## theta-alumina (C2/m), aluminum monovacancy (V_{Al}), charge -2, spin 1/2, on the Al site with 4 O at a mean 1.77 Å, about Cs symmetry, nucleus: Al with 6 O at 1.84 to 1.96 Å, part of the defect, 3.55 Å from the atom with the most spin
PBEsol on HSE06 geometries results
remark: the isotropic part lacks core polarization
isotropic ²⁷Al HFCC: -1.97 MHz
axial part b of the aluminum-27 hyperfine interaction (A∥ = A_iso + 2b): 0.34 MHz